First-principles data

formula & symmetry & system & method & remark & substitution energy [eV] \\
\hline
ZrWN2 & P-6m2 & H substituting for N (next to 2 W and 3 Zr), 1 in 16 & PBEsol & - & 1.3 \\
Al7P2AsSb4 & R3m & Ge substituting for Sb (site 1 of 4), 1 in 16 & PBEsol & - & 0.5 \\
MoAl4 & Cm & point defect Ni_Al (site 2 of 7), 1 of 24 replaced & HSE06 & doubtful: it includes the strain energy of another functional's geometry & 1.8 \\
TaNb2SiC4 & P3m1 & B substituting for C (next to 3 Nb and 1 Si), 1 in 16 & r2SCAN & - & 0.7 \\
TiNbWAl5 & P4/mmm & point defect Re_W, 1 of 4 replaced & PBEsol & - & 0.1 \\
ZrTaMo2S8 & Pmm2 & point defect Bi_Mo (site 1 of 2), 1 of 4 replaced & PET-OMAD-S (machine-learned potential) & doubtful: it includes the strain energy of another functional's geometry & 4.1 \\
HfAu2Al & Fm-3m & Pt substituting for Au, 1 in 16 & LDA & doubtful: it includes the strain energy of another functional's geometry & -1.1 \\
La2Pt2Pd4B & I4/mmm & Ni substituting for Pt, 1 in 8 & MACE-MPA-0 (machine-learned potential) & - & 1.0 \\
ZrPtIn & F-43m & point defect Ni_Pt, 1 of 8 replaced & SevenNet-l3i5 (machine-learned potential) & - & 1.3 \\
indium sulfide & R-3c & point defect Co_In, 1 of 12 replaced & PBEsol & - & 1.2 \\
Ba2LaSbO6 & C2/m & point defect Bi_Sb, 1 of 4 replaced & r2SCAN+rVV10 & - & 2.8 \\
wolframite-type ScNbO4 & P2/c & Li substituting for Sc, 1 in 8 & MS-PBEl & doubtful: it includes the strain energy of another functional's geometry & 8.3 \\